DFT results

formula & space group & method & remark & result \\
\hline
HfMg$_{6}$O$_{8}$ & Fm$\bar{3}$m & PET-OMat-S (machine-learned potential) & - & longitudinal wave speed c$_{L}$ in a polycrystal 7.188 km/s; v$_{t}$ (polycrystal) 4.290 km/s; Debye temperature (elastic) 639.5 K \\
TeOBr$_{2}$I$_{2}$ & C2/m & DFT-LDA & doubtful: it includes the strain energy of another functional's geometry & heat of formation -0.61 eV per atom \\